| formula | system | theory | remark | core-level Pd 3d5/2 binding energy (from the Fermi level, calibrated to one measured line) [eV] | core-level Pd 3d5/2 binding-energy shift (relative to the substrate's own line) [eV] | initial-state part of the Pd 3d5/2 shift (relative to the substrate's own line) [eV] | final-state (screening) part of the Pd 3d5/2 shift (relative to the substrate's own line) [eV] |
|---|---|---|---|---|---|---|---|
| clean Pd(111) | surface Pd atom (bonded to 9 Pd, and to C and W of the adsorbate; level with the adsorbate-free surface's top heavy atom) beside reacted W(CO)6 (split into C5O5W (on Pd) and CO (on Pd)), coverage = 0.95/nm2 | r2SCAN ΔSCF on r2SCAN+rVV10 geometries | its lab check passed, but had no case like this; other products may be lower | 335.83 | 0.74 | 0.40 | 0.34 |